DFT results

| Formula | Symmetry | Case | Theory | Result |
|---|---|---|---|---|
| Cl8 Ge2 Mn1 Tl1 | P$\bar{1}$ | - | r2SCAN+U+rVV10 | layer electron affinity 5.81 eV; layer thickness between outermost nuclei 4.76 Å; layer spacing in the crystal 6.85 Å; shortest contact between layers 3.06 Å |
| O4 S1 Zn1(110) slab | Cmcm | outermost layer O, subsurface S and 2 O | DFT-r2SCAN | filled surface states above valence top 0.99 eV; tensile surface stress averaged over directions 0.4 N/m |
| AlAsO4 | P3121 | (10-10) surface, ending in half a plane of AlAs over 2 O, from the bulk band edges | DFT-HSE06 | electron affinity 3.07 eV |
| Ba1 Mg2 Pt2(101) slab | I4/mmm | outermost layer Mg, subsurface Pt | DFT-r2SCAN | work function 3.67 eV |